compound	system	method	remark	result
clean GaAs(111)B-2×2	reaction Si2H6(g) → SiH3* + SiH3* (dissociative adsorption) at two atoms of one trimer (bare As and bare As), 1.66 nm² cell	HSE06-D3(BJ)//r²SCAN+rVV10	not checked against measurements	adsorption energy before reaction, E(adsorbed) − E(separated) -0.62 eV; energy of the product relative to the separated reactants -0.74 eV
amorphous SiO2 with 4.1 F per nm²	etch step (*O)3SiF + ClF3(g) → (*O)2SiF2 + *OClF2 (ClF3 breaking the Si-O back bond), at the Si that starts bonded to F at 1.56, O at 1.61, O at 1.62 and O at 1.64 Å, whose 1.64 Å bond breaks, 1.45 nm² cell	HSE06-D3(BJ)//r²SCAN+rVV10 with a CCSD(T) cluster correction	not checked against measurements; one patch of a glass that a learned potential made; one site of one small amorphous model; the surface is metastable, as it has a lower form	E_ads = E(surface + reactant) − E(surface) − E(reactant) -0.39 eV; E(product) − E(separated reactants) -1.24 eV
2×1-reconstructed Si(100) surface with each dimer atom capped by a single hydrogen atom	reaction Si-H* + ZrI4 → Si-ZrI3* + HI (ligand exchange on a hydrogen-ended surface), 1.18 nm² cell	HSE06-D3(BJ)//r²SCAN+rVV10 with a ωB97M-V cluster correction	not checked against measurements	E(pre-reaction complex) − E(surface) − E(gas-phase reactant) -0.72 eV; reaction energy after byproduct desorption, relative to the separated reactants 1.01 eV; pre-desorption reaction energy E_rxn (vs. separated reactants) 0.89 eV; E_des of the gas-phase product 0.12 eV
GaN(0001), with OH on three in four of the top Ga atoms and H2O on the rest	reaction O-H* + WF6 → O-WF5* + HF (first ligand exchange), 1.05 nm² cell	RPBE//r²SCAN+rVV10	not checked against measurements; other bonds change too; the polar slab has an unscreened field	adsorption energy before reaction, E(adsorbed) − E(separated) 0.09 eV; net reaction energy including product desorption, from separated reactants to separated products 0.08 eV; pre-desorption reaction energy, from separated reactants to adsorbed products 0.01 eV; desorption energy of the gas-phase product 0.07 eV
hydroxylated bixbyite In2O3(111) (3.4 bridging OH nm⁻²)	reaction OH* + EtOH → OEt* + H2O (surface group's replacement), 1.78 nm² cell	r²SCAN+rVV10	not checked against measurements	adsorption energy before reaction, E(adsorbed) − E(separated) -1.30 eV; net reaction energy including product desorption, from separated reactants to separated products -0.15 eV; pre-desorption reaction energy, from separated reactants to adsorbed products -0.98 eV; desorption energy of the gas-phase product 0.82 eV
unpassivated Rh(111) surface	reaction W(CO)6 → W(CO)5* + CO* (dissociative adsorption), 0.99 nm² cell	RPBE//r²SCAN+rVV10	not checked against measurements; its electronic state is in doubt; r2SCAN+rVV10's magnetism here may be an artefact	adsorption energy before reaction, E(adsorbed) − E(separated) -0.17 eV; energy of the product relative to the separated reactants -1.29 eV
fluorinated bixbyite Y2O3(111), with 9.3 F per nm²	etch step *YF2 + HF(g) → *YF2-F + H (on 1 O) (HF splitting its H-F bond), at a site with one Y that starts bonded to O at 2.20, O at 2.22, O at 2.28, O at 2.33, F at 2.29 and F at 2.38 Å, 1.94 nm² cell	rev-vdW-DF2//r²SCAN+rVV10	not checked against measurements; the surface has many forms, and lower ones may exist	E_ads = E(surface + reactant) − E(surface) − E(reactant) -0.78 eV; E(product) − E(separated reactants) -1.43 eV
4H-SiC(0001) with 1 ML OH (one per top Si atom)	reaction O-H* + WF6 → O-WF5* + HF (first ligand exchange), 0.98 nm² cell	HSE06-D3(BJ)//r²SCAN+rVV10 with a ωB97M-V cluster correction	not checked against measurements; on the hexagonally stacked one of this polytype's two terraces; that state lies past the path's highest saddle	adsorption energy before reaction, E(adsorbed) − E(separated) -0.23 eV
(100) surface of LiF	ligand transfer F* + TiBr4 → Br* + TiFBr3, which hands Br to a top Li atom (originally bonded to 5 F), 1.18 nm² cell	RPBE//r²SCAN+rVV10	not checked against measurements	E_ads of the reactant prior to reaction (more negative = stronger binding) 0.52 eV; reaction energy ΔE = E(separated products) − E(separated reactants) 0.26 eV
Ge(111), with one H on each top Ge atom	etch step (*Ge)GeBr3 + HCl(g) → *GeH + GeBr3Cl(g) (HCl breaking the last Ge-Ge back bond), 1.25 nm² cell	r²SCAN+rVV10	not checked against measurements	E_ads = E(surface + reactant) − E(surface) − E(reactant) -0.25 eV; reaction energy ΔEr (free reactants → free products) 0.42 eV; energy change on forming the adsorbed products from the separated reactants 0.09 eV; desorption energy E_des of the volatile product 0.33 eV
bare InP(110)	reaction SiH3(NiPr2) → SiH3* + NiPr2* (dissociative adsorption), 1.47 nm² cell	rev-vdW-DF2//r²SCAN+rVV10	not checked against measurements	adsorption energy before reaction, E(adsorbed) − E(separated) -0.70 eV; energy of the product relative to the separated reactants -0.26 eV; reaction energy at the most stable site found, from separated reactants to product -0.35 eV
clean AlN(11-20) slab	reaction CBr4(g) → CBr3* + Br* (dissociative adsorption; CBr3 goes to the N atom and Br to the Al atom) at two bonded surface atoms (bare Al and bare N), 1.07 nm² cell	HSE06-D3(BJ)//r²SCAN+rVV10	not checked against measurements	E(pre-reaction complex) − E(surface) − E(gas-phase reactant) -1.24 eV; energy of reaction from isolated reactants to product -3.77 eV
(100) surface of HfF4	ligand transfer F* + HBr → Br* + HF, which hands Br to a top Hf atom (originally bonded to 6 F), 1.52 nm² cell	RPBE//r²SCAN+rVV10	not checked against measurements	E_ads of the reactant prior to reaction (more negative = stronger binding) 0.21 eV; reaction energy ΔE = E(separated products) − E(separated reactants) 0.41 eV; energy of the adsorbed product state with respect to the separated reactants 0.45 eV; desorption energy of the volatile product -0.04 eV
monoclinic HfO2(-111) with hydroxyl coverages of 2.3 OH/nm² (terminal) and 2.3 OH/nm² (bridging)	reaction O-Zr(C5H5)(NMe2)2* + H2O → O-Zr(C5H5)(NMe2)(OH)* + HNMe2 (co-reactant's ligand exchange; following O-H* + ZrCp(NMe2)3 → O-Zr(C5H5)(NMe2)2* + HNMe2; the grafted Zr is bonded to two O of the surface), 1.31 nm² cell	ωB97M-V//r²SCAN+rVV10	not checked against measurements	adsorption energy before reaction, E(adsorbed) − E(separated) -1.34 eV; net reaction energy including product desorption, from separated reactants to separated products -1.00 eV; pre-desorption reaction energy, from separated reactants to adsorbed products 0.00 eV
(0001) surface of β-Si3N4 covered with 6.0 Cl/nm² and 6.0 NH/nm²	etch step (*N)2(*NH)SiCl + Cl2(g) → (*N)(*NH)SiCl2 + *NCl (Cl2 breaking the Si-N back bond (to *N)), 1.50 nm² cell	RPBE//r²SCAN+rVV10	not checked against measurements	E_ads of the reactant prior to reaction (more negative = stronger binding) 0.14 eV; E(product) − E(separated reactants) 3.98 eV
hydroxylated MgO(111), with 13.1 bridging OH per nm²	reaction O-H* + Ti(NMe2)4 → O-Ti(NMe2)3* + HNMe2 (first ligand exchange), 0.91 nm² cell	r²SCAN+rVV10	not checked against measurements	E(pre-reaction complex) − E(surface) − E(gas-phase reactant) -0.85 eV; reaction energy after byproduct desorption, relative to the separated reactants -1.12 eV; ΔE_rxn (separated reactants → separated products, best site found) -1.22 eV; pre-desorption reaction energy E_rxn (vs. separated reactants) -1.22 eV; E_des of the gas-phase product 0.10 eV
fluorinated wurtzite ZnO(10-10), with 11.9 F per nm²	ligand transfer F* + TaCl5 → Cl* + TaFCl4, which hands Cl to a top Zn atom (originally bonded to 4 F and 1 O), 1.34 nm² cell	HSE06-D3(BJ)//r²SCAN+rVV10	not checked against measurements; the surface is metastable, as it has a lower form	E_ads of the reactant prior to reaction (more negative = stronger binding) -1.75 eV; reaction energy ΔE = E(separated products) − E(separated reactants) -0.84 eV; energy of the adsorbed product state with respect to the separated reactants -2.01 eV; desorption energy of the volatile product 1.17 eV
fivefold-coordinated site on ScF3(100)	ligand transfer F* + GeCl4 → Cl* + GeFCl3, which hands Cl to a top Sc atom (originally bonded to 5 F), 1.62 nm² cell	r²SCAN+rVV10	not checked against measurements	E_ads of the reactant prior to reaction (more negative = stronger binding) -0.85 eV; reaction energy ΔE = E(separated products) − E(separated reactants) 0.12 eV; energy of the adsorbed product state with respect to the separated reactants -0.52 eV; desorption energy of the volatile product 0.64 eV
ZnF2(110) plus one ZnF2 unit	ligand transfer F* + HCl → Cl* + HF, which hands Cl to the added Zn atom (originally bonded to 5 F), 1.65 nm² cell	RPBE//r²SCAN+rVV10	not checked against measurements	E_ads of the reactant prior to reaction (more negative = stronger binding) -0.33 eV; energy of the adsorbed product state with respect to the separated reactants -0.75 eV; ΔEr between separated reactants and separated products, surface in its lowest-lying structure found -0.33 eV
H-terminated Si(001)-(2×1)	reaction GeCl4(g) + H* → GeCl3* + HCl(g) (exchange with a surface group; the two bonds swap partners) at a surface Ge atom next to Ge, 2.36 nm² cell	RPBE//r²SCAN+rVV10	not checked against measurements	E(pre-reaction complex) − E(surface) − E(gas-phase reactant) 0.31 eV; reaction energy after byproduct desorption, relative to the separated reactants 0.06 eV
hydroxylated hexagonal La2O3(0001), with 10.0 OH per nm²	reaction O-H* + AlMe3 → O-AlMe2* + CH4 (first ligand exchange), 1.20 nm² cell	rev-vdW-DF2//r²SCAN+rVV10	not checked against measurements	adsorption energy before reaction, E(adsorbed) − E(separated) -2.01 eV
hydroxylated α-Al2O3(0001), with 15.3 bridging OH per nm²	reaction O-H* + Ga2Cl6 → O-Ga2Cl5* + HCl (first ligand exchange), 1.37 nm² cell	ωB97M-V//r²SCAN+rVV10	not checked against measurements; a bond of the adsorbed molecule has already changed	adsorption energy before reaction, E(adsorbed) − E(separated) -2.51 eV
α-AlF3(11-20) surface	ligand transfer F* + HI → I* + HF, which hands I to a top Al atom (originally bonded to 5 F), 1.39 nm² cell	ωB97M-V//r²SCAN+rVV10	not checked against measurements	E_ads of the reactant prior to reaction (more negative = stronger binding) -0.58 eV; reaction energy ΔE = E(separated products) − E(separated reactants) 0.30 eV; energy of the adsorbed product state with respect to the separated reactants -0.64 eV; desorption energy of the volatile product 0.95 eV
F-terminated diamond(100)-(2×1) with one F per dimer atom	etch step H(g) → H (on its neighbour C), with the surface's C-C parted (the first reaction of H• near the C-C back bond of (*C)2(*CF)CF), 1.01 nm² cell	rev-vdW-DF2//r²SCAN+rVV10	not checked against measurements	E_ads of the reactant prior to reaction (more negative = stronger binding) -0.04 eV; E(product) − E(separated reactants) 0.56 eV
(0001) surface of LaF3	ligand transfer F* + B(CH3)3 → CH3* + BF(CH3)2, which hands CH3 to a top La atom (originally bonded to 9 F), 1.33 nm² cell	ωB97M-V//r²SCAN+rVV10	not checked against measurements	E_ads of the reactant prior to reaction (more negative = stronger binding) -0.77 eV; reaction energy ΔE = E(separated products) − E(separated reactants) 1.39 eV; energy of the adsorbed product state with respect to the separated reactants 0.83 eV; desorption energy of the volatile product 0.55 eV
β-ZrF4(100) + 1 ZrF4 unit	ligand transfer F* + SiCl4 → Cl* + SiFCl3, which hands Cl to the added Zr atom (originally bonded to 6 F; already with 1 Cl in place of as many F), 1.54 nm² cell	rev-vdW-DF2//r²SCAN+rVV10	not checked against measurements	E_ads of the reactant prior to reaction (more negative = stronger binding) -0.38 eV; reaction energy ΔE = E(separated products) − E(separated reactants) 0.02 eV; energy of the adsorbed product state with respect to the separated reactants -0.42 eV; desorption energy of the volatile product 0.44 eV; ΔEr between separated reactants and separated products, surface in its lowest-lying structure found -0.18 eV
amorphous InGaZnO4 with 6.9 OH per nm²	reaction OH* + aniline → NHPh* + H2O (surface group's replacement), 1.16 nm² cell	RPBE//r²SCAN+rVV10	not checked against measurements; one patch of a glass that a learned potential made	E(pre-reaction complex) − E(surface) − E(gas-phase reactant) 0.31 eV; ΔE_rxn (separated reactants → separated products, best site found) 0.36 eV; pre-desorption reaction energy E_rxn (vs. separated reactants) 0.89 eV
H-terminated (111) face of diamond	reaction Cl(g) + H* → HCl(g) (abstraction by a radical) at a surface C atom, 0.88 nm² cell	HSE06-D3(BJ)//r²SCAN+rVV10	not checked against measurements; its electronic state is in doubt	adsorption energy before reaction, E(adsorbed) − E(separated) -0.78 eV